Calculated properties

EuCuO2 [R-3m] | r2SCAN | Eu magnetic moment: 6.06 μB | Cu magnetic moment: -0.09 μB | O magnetic moment: -0.08 μB
AgCrF6 [P-1] | r2SCAN+U | Ag magnetic moment: -0.57 μB | Cr magnetic moment: 1.57 μB
MnNi<sub>9</sub>Zn<sub>2</sub> [P4/mmm, no. 123] | r2SCAN | Mn magnetic moment: 3.48 μB | Zn magnetic moment: -0.03 μB
CoNi3Rh [C2/c] | r2SCAN | Co magnetic moment: 2.09 μB
Ce<sub>2</sub>Cs<sub>3</sub>S<sub>6</sub>U [C2/m, no. 12] | r2SCAN+rVV10 | Ce magnetic moment: 1.03 μB | U magnetic moment: 2.59 μB
BaBr<sub>8</sub>In<sub>2</sub>U [P2/m, no. 10] | r2SCAN+U | U magnetic moment: 1.97 μB
F<sub>8</sub>Na<sub>2</sub>Np [I4/mmm, no. 139] | r2SCAN+U | Np magnetic moment: 0.95 μB
FeThI [P-3m1] | r2SCAN+rVV10 | Fe magnetic moment: 2.28 μB | Th magnetic moment: -0.36 μB
Al<sub>2</sub>B<sub>2</sub>EuO<sub>7</sub> [R32, no. 155] | r2SCAN | Eu magnetic moment: 6.79 μB
FeMn<sub>3</sub>V<sub>4</sub> [Pmmm, no. 47] | r2SCAN | Fe magnetic moment: 2.59 μB
MnMoO<sub>6</sub>Ti [P4<sub>2</sub>nm, no. 102] | r2SCAN+U | Mn magnetic moment: 3.45 μB | Ti magnetic moment: 0.07 μB | Mo magnetic moment: 0.57 μB
CoPdV<sub>6</sub> [Pm-3, no. 200] | r2SCAN | Co magnetic moment: 0.96 μB
CoMn<sub>2</sub>S<sub>4</sub> [Fd-3m, no. 227] | r2SCAN | Co magnetic moment: -2.17 μB | Mn magnetic moment: 3.71 μB | S magnetic moment: -0.12 μB
orthorhombic Mn4MoSiC [Cmc21] | r2SCAN | Mo magnetic moment: -0.42 μB
FeInY<sub>2</sub> [P4/mmm, no. 123] | r2SCAN | Y magnetic moment: -0.20 μB | Fe magnetic moment: 2.80 μB | In magnetic moment: 0.03 μB
C<sub>2</sub>Co<sub>17</sub>Sc<sub>2</sub> [C2/m, no. 12] | r2SCAN | Sc magnetic moment: -0.12 μB | C magnetic moment: 0.03 μB
Br<sub>6</sub>KTiV [C2/c, no. 15] | r2SCAN+U+rVV10 | Ti magnetic moment: 0.92 μB | V magnetic moment: 2.57 μB
RbBaCrCl6 [P-31c] | r2SCAN+U+rVV10 | Cr magnetic moment: 2.75 μB
VMnNi2 [P4/mmm] | r2SCAN | V magnetic moment: -1.60 μB | Mn magnetic moment: 3.10 μB | Ni magnetic moment: 0.32 μB
Rb2LaCu3F12 [R-3m] | r2SCAN | Cu magnetic moment: 0.95 μB
KFe(HSO<sub>4</sub>)(SO<sub>4</sub>)·2H<sub>2</sub>O [P1, no. 1] | r2SCAN+U | Fe magnetic moment: 3.50 μB
Pb2CoPuO6 [C2/m] | r2SCAN+U | Co magnetic moment: 2.55 μB | Pu magnetic moment: 2.09 μB
spinel Cr<sub>2</sub>HgS<sub>4</sub> | r2SCAN | Cr magnetic moment: 2.80 μB | S magnetic moment: -0.07 μB; vs experiment: ordered moment = 2.71 μB (for Cr, 4.2 K)
Fe<sub>3</sub>Rh [Immm, no. 71] | r2SCAN | Rh magnetic moment: 1.00 μB
Ni<sub>2</sub>O<sub>6</sub>Pa [C2/m, no. 12] | r2SCAN+U | Ni magnetic moment: 0.74 μB
FeLiMnO<sub>4</sub> [Imma, no. 74] | r2SCAN+U | Mn magnetic moment: -2.65 μB | Fe magnetic moment: 3.98 μB
K2U2SnSe6 [C2/m] | r2SCAN+rVV10 | U magnetic moment: 2.06 μB
Sc6CoP2 [P-62m] | r2SCAN | Co magnetic moment: 0.84 μB
Hf2MnGa6 [C2/m] | r2SCAN | Mn magnetic moment: 3.00 μB
ordered SrIn<sub>0.5</sub>Ga<sub>0.5</sub> [P2<sub>1</sub>/m, no. 11] | r2SCAN | In magnetic moment: -0.10 μB | Ga magnetic moment: 0.14 μB
Ir<sub>5</sub>MnSc<sub>6</sub> [Cmmm, no. 65] | r2SCAN | Mn magnetic moment: 4.03 μB
In2GaNpBr6 [R3] | r2SCAN+rVV10 | Np magnetic moment: 3.75 μB